Computed values

PBE0-D3(BJ)//ωB97X-D3(BJ) run on gas-phase dissociative electron attachment e⁻ + Mo(NMe2) → Mo + NMe2⁻ (remark: not checked against measurements) finished: thermochemical threshold at 0 K = 1.71 eV
harmonic transition-state theory on rev-vdW-DF2 run on Al(CH3)3I* dissociation into Al(CH3)2I* and CH3* on Mo(110) (remark: this method missed its lab check on barriers; an adsorbate has partly split; a pose with a barely broken bond is lower; a reactant or product has no intact minimum; further bonds break past the saddle) finished: log10 of the rate constant of the forward reaction in s⁻¹ at 200 °C = 8.7, log10 of the rate constant of the forward reaction in s⁻¹ at 300 °C = 9.4, log10 of the rate constant of the forward reaction in s⁻¹ at 400 °C = 9.8
RPBE//rev-vdW-DF2 run on CH3N(CH)CH2CN(CH)CH3* dissociation into CH3N(CH)CCH2* and CH3NCH* on the Al/Co-terminated CoAl(110) surface finished: activation energy from the adsorbed reactant = 0.47 eV
transition-state theory with Eckart tunneling on ωB97M-V//ωB97X-D3(BJ) run on gas-phase reaction Hf(CH3O)3Cp + Si(OH)(CH3)(OSiH3)2 → Hf(OSi(CH3)(OSiH3)2)(CH3O)2Cp + CH3OH, second reactant: a molecular model of a silanol beside a methyl; surface modeled: a low-k organosilicate (remark: not checked against measurements; overstated, as the saddle lies below the reactants) finished: log10 of the fraction of collisions leading to reaction at 100 °C (high-pressure limit) = -2.8, log10 of the fraction of collisions leading to reaction at 200 °C (high-pressure limit) = -4.2, log10 of the fraction of collisions leading to reaction at 300 °C (high-pressure limit) = -5.1, log10 of the fraction of collisions leading to reaction at 400 °C (high-pressure limit) = -5.6
r²SCAN on r²SCAN+rVV10 geometries run on Y in place of Hf at the 180° domain wall on (100) in polar orthorhombic (Pca21) HfO2, with the tetragonal pattern kept and the polar layers in register, charge -1, defect at (0.5, 0, 0.5) of the non-polar parent's cell, one defect per 51 Å² of wall (remark: not checked against measurements; the fixed cell favours places midway through a step; uncorrected for its images' field, which can attract the wall) finished: binding energy of the defect to the domain wall, positive for attraction = 0.039 eV
transition-state theory on r²SCAN+rVV10 run on bare Cu(111), reaction [CHO2]* + HfCp(NMe2)3 → NMe2* + [CHO2]Hf(C5H5)(NMe2)2* (HfCp(NMe2)3 = (cyclopentadienyl)tris(dimethylamido)hafnium) at a full inhibitor layer of HCOOH (bound by HCOOH → CHO2* + ½ H2; 6.7 per nm²), 1.48 nm² cell, gas at 10 Pa (remark: not checked against measurements; a lower path may exist; a surface atom is drawn up, over an unknown barrier; an unconfirmed saddle; the product can fall back, so it assumes a further step that takes 1 s; with estimated vibrations) finished: log10 of net reaction events per site per second at 150 °C, disregarding competing reactions = -15.9, log10 of net reaction events per site per second at 250 °C, disregarding competing reactions = -15.9, log10 of net reaction events per site per second at 350 °C, disregarding competing reactions = -15.8
PBEsol ΔSCF on r²SCAN+rVV10 geometries run on Ru(0001) with a quarter monolayer of atomic oxygen adsorbed at hcp hollows in a (2×2) arrangement, surface Ru atom (bonded to H and 9 Ru; 1.2 Å below the adsorbate-free surface's top heavy atom) beside the adsorbed product of the step NH3 → NH2* + H* (NH3 dissociates at a bond to H), surface coverage 0.99 nm⁻² (remark: the product may have lower forms) finished: BE(Ru 3d5/2) relative to the Fermi edge with single-line experimental calibration = 279.55 eV, XPS chemical shift of Ru 3d5/2 from the substrate component = -0.44 eV
harmonic transition-state theory on r²SCAN+rVV10//rev-vdW-DF2 run on dissociation of adsorbed BF3 into adsorbed BF2 and F on Rh(111) (remark: the same calculation in rev-vdW-DF2 missed its lab check on barriers; the slab's lower magnetic state isn't used) finished: log10 of the rate constant of the forward reaction in s⁻¹ at 200 °C = 2.1, log10 of the rate constant of the forward reaction in s⁻¹ at 300 °C = 3.7, log10 of the rate constant of the forward reaction in s⁻¹ at 400 °C = 4.9, log10 of the backward rate constant in site⁻¹ s⁻¹ at 300 °C and unit coverages = 10.9, log10 of the reactive uptake coefficient per gas-surface collision at T = 300 °C = -8.1